PBEsol on HSE06 geometries gives Hᵢ-Hᵢ in monoclinic ZrO₂ (space group P2₁/c) (charge +1, spin 1/2, about C1 symmetry, nucleus: Zr with 7 O at 2.13 to 2.25 Å and 1 H at 2.39 Å, with the most spin) (remark: not checked against measurements; this charge is never the stable one) a ⁹¹Zr quadrupole coupling constant C_Q of -12.0 MHz.

PBEsol on HSE06 geometries gives La on Zr's site in HfZrO4 (space group Pc) (polar orthorhombic phase, Hf and Zr in alternate (001) planes, charge +2, spin 3/2, about C1 symmetry, nucleus: Zr with 7 O at 2.01 to 2.26 Å, 2.2 Å from the atom with the most spin) (remark: a lower, rearranged state exists; the ground state is unsure; the defect's images may have set the spin's place) a ⁹¹Zr quadrupole coupling constant C_Q of 30.0 MHz and a Voronoi atomic spin population ρ of -0.017 electrons.